DFT results

Within r2SCAN, TiCoAgCu (space group P4mm) (at 4 GPa) is found to have a lattice parameter a of 3.008 angstrom, a c lattice constant of 5.934 angstrom, a density of 8.605 g/cc, a mean distance to the closest neighbouring atom of 2.510 angstrom, a shortest Ti nearest-neighbour distance of 2.407 angstrom and a longest Ti bond length in the first coordination shell of 3.076 angstrom.

Within r2SCAN, rhombohedral CsZn2BO3Cl2 (space group R32) is found to have a lattice parameter a of 4.992 angstrom, a c lattice constant of 28.93 angstrom, a density of 3.138 g/cc, a mean distance to the closest neighbouring atom of 1.929 angstrom and a mean interatomic distance between zinc and its 3 nearest neighbouring atoms of 1.951 angstrom.

Within r2SCAN, cubic OsPdAs (osmium palladium arsenide) (space group F-43m) is found to have a lattice parameter a of 5.760 angstrom, a density of 12.91 g/cc and a mean distance to the closest neighbouring atom of 2.494 angstrom.

MgSn5 (space group P-62m) (+0.75% uniaxial strain along [0001]) was studied in PBEsol, where its lattice parameter a equals 5.680 angstrom, its c lattice constant equals 5.459 angstrom, its density equals 6.726 g/cc, its mean distance to the closest neighbouring atom equals 3.245 angstrom, its longest Sn bond length in the first coordination shell equals 3.334 angstrom and its mean transverse normal strain equals -0.172 %.

monoclinic Lu2TaNbSe8 (lutetium tantalum niobium selenide) (space group C2) was studied in r2SCAN, where its lattice parameter a equals 8.088 angstrom, its lattice parameter b equals 14.03 angstrom, its c lattice constant equals 6.394 angstrom, its density equals 7.176 g/cc, its mean distance to the closest neighbouring atom equals 2.562 angstrom and its interaxial angle β in the conventional cell equals 126.8 degrees.

Within HSE06, orthorhombic GeO2 (space group Ama2) is found to have a lattice parameter a of 8.648 angstrom, a lattice parameter b of 9.063 angstrom, a c lattice constant of 5.138 angstrom and a density of 3.451 g/cc. Experimentally, GeO2 (phase not stated) has a density of 4.228 g/cm³ (298 K).

Zr2SnPtSe8 (space group P3m1) (+3% biaxial strain in the (0001) plane) was studied in r2SCAN+D3(BJ), where its lattice parameter a equals 3.887 angstrom, its c lattice constant equals 23.31 angstrom, its density equals 6.141 g/cc, its mean distance to the closest neighbouring atom equals 2.676 angstrom, its shortest Se nearest-neighbour distance equals 2.551 angstrom and its longest Se bond length in the first coordination shell equals 2.731 angstrom.

tetragonal Ga3B4P7 (space group I-4m2) (3 GPa) was studied in HSE06, where its lattice parameter a equals 3.410 angstrom, its c lattice constant equals 35.30 angstrom, its density equals 3.796 g/cc, its mean distance to the closest neighbouring atom equals 2.071 angstrom, its shortest P nearest-neighbour distance equals 2.014 angstrom and its longest P bond length in the first coordination shell equals 2.275 angstrom.

Within PBEsol, Ca2Sn3Zn (space group P1) is found to have a lattice parameter a of 4.628 angstrom, a lattice parameter b of 6.188 angstrom, a c lattice constant of 6.244 angstrom, a density of 5.489 g/cc, a mean distance to the closest neighbouring atom of 2.901 angstrom and a mean interatomic distance between zinc and its 4 nearest neighbouring atoms of 2.749 angstrom.

CdI2-type SiS2 was studied in r2SCAN+D3(BJ), where its lattice parameter a equals 3.275 angstrom, its c lattice constant equals 5.850 angstrom, its density equals 2.818 g/cc and its mean distance to the closest neighbouring atom equals 2.301 angstrom. In the lab, SiS2 (Ibam) shows a density of 2 g/cm³.

Within HSE06, orthorhombic Mg2Zn2S3Te (space group Amm2) (4 GPa) is found to have a lattice parameter a of 3.943 angstrom, a lattice parameter b of 7.995 angstrom, a c lattice constant of 11.26 angstrom, a density of 3.772 g/cc, a mean distance to the closest neighbouring atom of 2.388 angstrom and a shortest S nearest-neighbour distance of 2.341 angstrom.

Within r2SCAN, hexagonal CrSi2 ([0001] axis strained uniaxially by -1.2%) is found to have a lattice parameter a of 4.378 angstrom, a c lattice constant of 6.240 angstrom, a density of 5.202 g/cc, a mean distance to the closest neighbouring atom of 2.433 angstrom, a shortest Cr nearest-neighbour distance of 2.435 angstrom and a longest Cr bond length in the first coordination shell of 2.531 angstrom. Experiment gives unstrained CrSi2 (P6222) a density of 4.98 g/cm³ (300 K). Experiment gives unstrained CrSi2 (hexagonal CrSi2 type, P6222) a = 4.424 Å.

trigonal InGa7Se6S2 (space group P3m1) (1.5 GPa) was studied in r2SCAN+D3(BJ), where its lattice parameter a equals 3.713 angstrom, its c lattice constant equals 31.20 angstrom, its density equals 5.087 g/cc, its mean distance to the closest neighbouring atom equals 2.431 angstrom, its shortest Ga nearest-neighbour distance equals 2.362 angstrom and its longest Ga bond length in the first coordination shell equals 2.588 angstrom.

Within r2SCAN, orthorhombic Ta-Nb-W-Ru compound Ta2NbWRu2 (space group Cmmm) ([001] axis strained uniaxially by +1.5%) is found to have a lattice parameter a of 4.438 angstrom, a lattice parameter b of 13.50 angstrom, a c lattice constant of 3.235 angstrom, a density of 14.41 g/cc, a mean distance to the closest neighbouring atom of 2.745 angstrom and a shortest Ru nearest-neighbour distance of 2.744 angstrom.

Within r2SCAN, tetragonal Ta2NbVN4 (tantalum niobium vanadium nitride) (space group P4mm) (remark: not the ground state; doubtful) is found to have a lattice parameter a of 3.026 angstrom, a c lattice constant of 8.954 angstrom, a density of 11.38 g/cc and a mean distance to the closest neighbouring atom of 2.148 angstrom.

Within r2SCAN, tetragonal BaMg2P2 (barium magnesium phosphide) (space group I4/mmm) is found to have a lattice parameter a of 4.232 angstrom, a c lattice constant of 13.42 angstrom, a density of 3.425 g/cc and a mean distance to the closest neighbouring atom of 2.768 angstrom.

monoclinic In2AlP2As (space group Cm) (2 GPa) was studied in HSE06, where its lattice parameter a equals 21.19 angstrom, its lattice parameter b equals 4.083 angstrom, its c lattice constant equals 7.073 angstrom, its density equals 4.529 g/cc, its mean distance to the closest neighbouring atom equals 2.444 angstrom and its shortest In nearest-neighbour distance equals 2.504 angstrom.

Within r2SCAN, CsAuF6 (space group R-3m) (remark: doubtful: two programs disagree under PBEsol) is found to have a lattice parameter a of 8.031 angstrom.

Within PBEsol, monoclinic MgHgS2 (magnesium mercury sulfide) (space group C2/m) is found to have a lattice parameter a of 6.820 angstrom, a lattice parameter b of 3.937 angstrom, a c lattice constant of 7.461 angstrom, a density of 5.030 g/cc, a mean distance to the closest neighbouring atom of 2.378 angstrom and a mean interatomic distance between mercury and its 2 nearest neighbouring atoms of 2.306 angstrom.

triclinic Ga4Te3Se3 (space group P1) (2 GPa) was studied in r2SCAN, where its lattice parameter a equals 6.867 angstrom, its lattice parameter b equals 6.918 angstrom, its c lattice constant equals 6.943 angstrom, its density equals 5.473 g/cc, its mean distance to the closest neighbouring atom equals 2.439 angstrom and its shortest Ga nearest-neighbour distance equals 2.336 angstrom.

In4P3Sb (space group Amm2) was studied in r2SCAN, where its lattice parameter a equals 4.288 angstrom, its lattice parameter b equals 8.595 angstrom, its c lattice constant equals 12.15 angstrom, its density equals 4.997 g/cc, its mean distance to the closest neighbouring atom equals 2.593 angstrom and its shortest In nearest-neighbour distance equals 2.547 angstrom.

orthorhombic HfSnO4 (hafnium tin oxide) (space group Cmmm) was studied in r2SCAN, where its lattice parameter a equals 6.769 angstrom, its lattice parameter b equals 6.819 angstrom, its c lattice constant equals 3.198 angstrom, its density equals 8.128 g/cc, its mean distance to the closest neighbouring atom equals 2.071 angstrom and its shortest Sn nearest-neighbour distance equals 2.066 angstrom.

Within r2SCAN, monoclinic ScZr2N3 (scandium zirconium nitride) (space group C2/m) is found to have a lattice parameter a of 5.580 angstrom, a lattice parameter b of 3.225 angstrom, a c lattice constant of 7.888 angstrom, a density of 6.304 g/cc, a mean distance to the closest neighbouring atom of 2.275 angstrom and a mean interatomic distance between scandium and its 6 nearest neighbouring atoms of 2.270 angstrom.

Within HSE06, monoclinic BaGeAs2O8 (space group C2/m) (ε_biax = +0.5% in the (001) plane) is found to have a lattice parameter a of 8.224 angstrom, a lattice parameter b of 5.343 angstrom, a c lattice constant of 7.819 angstrom, a density of 4.728 g/cc and a relative change in the (001) interplanar spacing of -0.251 %.

Ga3N2As (space group P63mc) was studied in r2SCAN, where its lattice parameter a equals 3.431 angstrom, its c lattice constant equals 17.30 angstrom, its density equals 5.878 g/cc and its mean distance to the closest neighbouring atom equals 2.029 angstrom.

Ge3Si5 (space group P-4m2) was studied in PBEsol, where its lattice parameter a equals 3.902 angstrom, its c lattice constant equals 10.99 angstrom, its density equals 3.555 g/cc, its mean distance to the closest neighbouring atom equals 2.382 angstrom, its shortest Si nearest-neighbour distance equals 2.363 angstrom and its longest Si bond length in the first coordination shell equals 2.396 angstrom.

Within r2SCAN, orthorhombic Co-Cu-Ag-Al compound Co4CuAgAl2 (space group Cmmm) (ε_biax = +3% in the (001) plane) is found to have a lattice parameter a of 5.427 angstrom, a c lattice constant of 5.213 angstrom, a density of 7.305 g/cc, a mean distance to the closest neighbouring atom of 2.552 angstrom, a shortest Al nearest-neighbour distance of 2.606 angstrom and a longest Al bond length in the first coordination shell of 2.714 angstrom.

Within r2SCAN, In2GaAl2Sb5 (space group R3m) is found to have a lattice parameter a of 4.467 angstrom, a c lattice constant of 54.81 angstrom, a density of 5.060 g/cc, a mean distance to the closest neighbouring atom of 2.708 angstrom, a shortest Ga nearest-neighbour distance of 2.666 angstrom and a longest Ga bond length in the first coordination shell of 2.713 angstrom.

Within r2SCAN, tetragonal Ti-Ir-Cu compound TiIr2Cu (space group P4/mmm) is found to have a lattice parameter a of 3.908 angstrom, a c lattice constant of 3.587 angstrom, a density of 15.03 g/cc and a mean distance to the closest neighbouring atom of 2.652 angstrom.

Within r2SCAN, tetragonal Pd-Pt-Sn compound Pd2PtSn (space group P4/mmm) is found to have a lattice parameter a of 3.991 angstrom, a c lattice constant of 4.043 angstrom, a density of 13.58 g/cc, a mean distance to the closest neighbouring atom of 2.822 angstrom, a shortest Pd nearest-neighbour distance of 2.822 angstrom and a longest Pd bond length in the first coordination shell of 2.841 angstrom.

Ti3MoN2 (space group Imm2) was studied in r2SCAN, where its lattice parameter a equals 4.158 angstrom, its lattice parameter b equals 4.174 angstrom, its c lattice constant equals 8.592 angstrom, its density equals 5.959 g/cc and its mean distance to the closest neighbouring atom equals 2.021 angstrom.

Within r2SCAN+D3(BJ), Nb2S (space group P4/nmm) (+2% uniaxial strain along [110]) is found to have a lattice parameter a of 3.358 angstrom, a c lattice constant of 9.083 angstrom, a density of 7.067 g/cc, a mean distance to the closest neighbouring atom of 2.549 angstrom, a shortest Nb nearest-neighbour distance of 2.509 angstrom and a longest Nb bond length in the first coordination shell of 3.358 angstrom.